Computed values

Q: What does r²SCAN+rVV10 give for a C atom (bonded to 3 H and C; 1.9 Å above the adsorbate-free surface's top heavy atom) of intact adsorbed AlEt3 on clean monoclinic HfO₂(001) slab (surface coverage 0.95 nm⁻²) (remark: the surface is metastable, as it has a lower form; at best metastable, as a reacted form is lower)?
A: The shortest bond length C-H is 1.09 Å, the longest bond length C-H is 1.12 Å and the bond length C-C is 1.53 Å.